Calculated properties

[rev-vdW-DF2] CH3C(O)CHCHCHC* on Ru(0001): shortest bond from adsorbate C to surface Ru = 1.99 Å, shortest bond from adsorbate O to surface Ru = 2.18 Å, longest C-C bond length within the adsorbate = 1.51 Å, C-O bond length within the adsorbate = 1.34 Å